Simulation summary

r²SCAN+rVV10 predicts that α-quartz SiO2(0001) with 9.7 geminal silanols per nm², after adsorbing 1.4 HCl per nm² (1.44 nm² cell) has a VBM position of the slab on the absolute vacuum scale of -8.47 eV and a LUMO energy of the slab with respect to the vacuum level of -2.14 eV.